Calculated properties

[r2SCAN on PBEsol geometries] nickel monosilicide [#62], carbon atoms inserted at random interstitial positions, defect-to-lattice-site ratio 12.0:100, DFT site search used to set the initial position (remark: the interstitials may not be on their most stable site; a cell changed shape, which a film might not allow; not fully relaxed): change in energy per interstitial (if begun instead on the site that a learned potential chose) = -0.03 eV